| Crystal | System | Functional | Remark | Result |
|---|---|---|---|---|
| α-cristobalite SiO2(101) with 4.9 single silanols per nm² | reaction Zn-O-H* + HfCl4 → Zn-O-HfCl3* + HCl (next cycle's ligand exchange; following O-H* + ZnMe2 → O-ZnMe* + CH4 and then O-ZnMe* + H2O → O-Zn(OH)* + CH4; the grafted Zn is bonded to one O and one OH of the surface), 1.63 nm² cell | transition-state theory on r2SCAN+rVV10 | this method missed its lab check on barriers; the products lie above the transition state | log k (base 10, s⁻¹) referenced to the adsorbed state, T = 100 °C -3.1; log k (base 10, s⁻¹) referenced to the adsorbed state, T = 200 °C 0.4; log k (base 10, s⁻¹) referenced to the adsorbed state, T = 300 °C 2.7; log k (base 10, s⁻¹) referenced to the adsorbed state, T = 400 °C 4.3 |
| otherwise H-covered Si(001)-2×1, with its top two layers of Ge | reaction Cl* + H* → HCl(g) (recombinative desorption) at neighbouring atoms of two dimers in one row (Ge-Cl and Ge-H), 2.36 nm² slab cell | transition-state theory on HSE06-D3(BJ)//r2SCAN+rVV10 with a ωB97M-V cluster correction | r2SCAN+rVV10 missed its lab check on barriers; the products lie above the transition state; the saddle may be that of another motion | log k (base 10, s⁻¹), 400 °C -1.3; log k (base 10, s⁻¹), 600 °C 2.3; log k (base 10, s⁻¹), 800 °C 4.6; log k (base 10, s⁻¹), 1000 °C 6.2 |
| dimerized Si(100)-(2×1), θ(H) = 1 ML, one H on every dimer atom | reaction Si-H* + MoCl5 → Si-Cl* + MoHCl4 (ligand's swap with surface hydrogen), 1.18 nm² slab cell | transition-state theory on HSE06-D3(BJ)//r2SCAN+rVV10 with a ωB97M-V cluster correction | not checked against measurements | log k (base 10, s⁻¹) referenced to the adsorbed state, T = 300 °C 5.6; log k (base 10, s⁻¹) referenced to the adsorbed state, T = 400 °C 6.5 |